DFT results

Mg$_{2}$ZnO$_{3}$ (space group I4/mmm), +1.6% isotropic strain within the (001) plane
functional: GW (G₀W₀@PBE)
computed bandgap energy: 4.31 eV

HfP$_{2}$S$_{6}$ (space group Fdd2), -0.5% isotropic strain within the (001) plane
functional: r2SCAN
volume per atom: 27.2 Å³/atom